1. ilmenite NaNbO3: DFT (r2SCAN) calculated density 4.25 g cm⁻³, energy above the convex hull of competing phases -49 meV per atom, cohesive energy of the solid 5.95 eV per atom; vs observed: NaNbO3 (orthorhombic, Pbcm): density = 4.55 g/cm³
2. rhombohedral Ca3Ni8Cd (space group R-3m): DFT (r2SCAN) calculated density 6.38 g cm⁻³, energy above the convex hull of competing phases 46 meV per atom, cohesive energy of the solid 3.81 eV per atom, DOS at E_F 0.71 per eV per atom
3. orthorhombic CdPbP14 (space group Pnma): DFT (r2SCAN) calculated density 3.44 g cm⁻³, energy above the convex hull of competing phases -29 meV per atom, cohesive energy of the solid 3.30 eV per atom
4. tetragonal CaCuN (space group P42/mmc): DFT (r2SCAN) calculated density 4.30 g cm⁻³, energy above the convex hull of competing phases -65 meV per atom, cohesive energy of the solid 4.25 eV per atom
5. orthorhombic NbRuAs (space group Ima2): DFT (r2SCAN) calculated density 9.70 g cm⁻³, energy above the convex hull of competing phases 130 meV per atom, cohesive energy of the solid 5.67 eV per atom, DOS at E_F 0.61 per eV per atom
6. orthorhombic BaCu4Se3 (space group Cmcm): DFT (r2SCAN) calculated density 6.53 g cm⁻³, energy above the convex hull of competing phases 8 meV per atom, cohesive energy of the solid 3.86 eV per atom
7. tetragonal LiLaSb2 (space group P4/nmm): r2SCAN+rVV10 calculated density 6.08 g cm⁻³, energy above the convex hull of competing phases -33 meV per atom, cohesive energy of the solid 3.91 eV per atom, DOS at E_F 0.19 per eV per atom
8. monoclinic Hf2Ti2NbSn3 (space group C2/m): DFT-LDA calculated density 9.79 g cm⁻³, DOS at E_F 0.72 per eV per atom
9. tetragonal Mg2ZnF6 (space group P42/mnm): DFT (r2SCAN) calculated density 3.80 g cm⁻³, energy above the convex hull of competing phases 1 meV per atom, cohesive energy of the solid 4.55 eV per atom
10. BeCrO4 (space group I-4): r2SCAN+U calculated density 2.34 g cm⁻³, energy above the convex hull of competing phases 20 meV per atom
11. rhombohedral Nd3YTi4O14 (space group R-3m): DFT (r2SCAN) calculated density 5.75 g cm⁻³, energy above the convex hull of competing phases 35 meV per atom
12. tetragonal LiSiBO4 (space group I-4): DFT (r2SCAN) calculated density 2.77 g cm⁻³, energy above the convex hull of competing phases -8 meV per atom, cohesive energy of the solid 6.17 eV per atom